| crystal | space group | case | theory | remark | result |
|---|---|---|---|---|---|
| hexagonal manganese platinum germanide (MnPtGe) | P6_3/mmc | - | DFT-PBEsol | doubtful | magnetocrystalline anisotropy (positive for an easy axis) 0.454 meV/atom; magnetocrystalline anisotropy per volume (positive for an easy axis) 5.035 MJ/m³ |
| trigonal intermetallic NiCo2Pd | P3m1 | - | DFT-PBEsol | doubtful | magnetocrystalline anisotropy (positive for an easy axis) 0.090 meV/atom; magnetocrystalline anisotropy per volume (positive for an easy axis) 1.244 MJ/m³ |
| Mn2Ir4InAl | P4/mmm | - | rVV10 | doubtful | magnetocrystalline anisotropy (positive for an easy axis) 1.377 meV/atom; magnetocrystalline anisotropy per volume (positive for an easy axis) 14.65 MJ/m³ |
| tetragonal chromium platinum phosphide (CrPt5P) | P4/mmm | - | DFT-PBEsol | doubtful | magnetocrystalline anisotropy (positive for an easy axis) -0.261 meV/atom; magnetocrystalline anisotropy per volume (positive for an easy axis) -2.833 MJ/m³ |
| MnFeS2 | P-4m2 | - | DFT (LDA) | doubtful | magnetocrystalline anisotropy (positive for an easy axis) -0.006 meV/atom; magnetocrystalline anisotropy per volume (positive for an easy axis) -0.065 MJ/m³; orbital moment of the most magnetic element 0.007 μB |
| tetragonal Fe2CrCSn | P4/mmm | -1% biaxial strain in the (001) plane | rVV10 | doubtful | magnetocrystalline anisotropy (positive for an easy axis) 0.126 meV/atom; magnetocrystalline anisotropy per volume (positive for an easy axis) 1.700 MJ/m³; orbital moment of the most magnetic element 0.014 μB; energy relative to the unstrained cell 2.937 meV/atom; mean in-plane stress, positive in tension -3.287 GPa |
| tetragonal intermetallic Mn2Ir4GaAl | P4/mmm | - | DFT-PBEsol | doubtful | magnetocrystalline anisotropy (positive for an easy axis) 0.038 meV/atom; magnetocrystalline anisotropy per volume (positive for an easy axis) 0.451 MJ/m³ |
| orthorhombic intermetallic MoRuCoAl | Pmmm | - | DFT-PBEsol | - | magnetocrystalline anisotropy (positive for an easy axis) 0.078 meV/atom; magnetocrystalline anisotropy per volume (positive for an easy axis) 0.939 MJ/m³; orbital moment of the most magnetic element 0.058 μB; Poisson's ratio (Hill average) 0.337; longitudinal speed of sound in a polycrystal 6.325 km/s; transverse speed of sound in a polycrystal 3.137 km/s |